First-principles data

ordered Mo0.5W0.5N (P-3m1, #164), -3.6% uniaxial strain parallel to [0001]
functional: PBE
mean transverse strain: 1.098 %

N4NbTi3 (P4/mmm, #123), +2.4% uniaxial strain parallel to [110]
functional: PBE
mean transverse strain: -0.392 %

2H-CuInO2, +1% uniaxial strain parallel to [0001]
functional: PBEsol
mean transverse strain: -0.415 %

Al8Cu4Y (I4/mmm, #139), +1.5% uniaxial strain parallel to [110]
functional: PBE
mean transverse strain: -0.319 %

w-BN, +1% uniaxial strain parallel to [0001]
functional: PBEsol
mean transverse strain: -0.054 %

ordered Hg0.5Zn0.5Se0.25S0.25Te0.5 (P3m1, #156), -3% uniaxial strain parallel to [0001]
functional: PBEsol
mean transverse strain: 0.896 %

NaH6TeO6F (R3), -0.8% uniaxial strain along [0001]
functional: PBE
mean transverse strain: 0.289 %

B4Ir6LaLu (P6/mmm, #191), -3% uniaxial strain parallel to [0001]
functional: PBE
mean transverse strain: 1.127 %

C5PbSi4 (R3m, #160), -1% uniaxial strain parallel to [0001]
functional: PBE
mean transverse strain: 0.134 %

Cu2GaO4Sc (P-3m1, #164), -1.6% uniaxial strain parallel to [0001]
functional: PBEsol
mean transverse strain: 0.621 %

ordered In0.75Ga0.25Te0.5Se0.5 (P3m1, #156), +0.5% uniaxial strain parallel to [1-100]
functional: PBE+D3(BJ)
mean transverse strain: -0.123 %

Rh5B4 (P63/mmc), -1.5% uniaxial strain along [11-20]
functional: r2SCAN
mean transverse strain: 0.633 %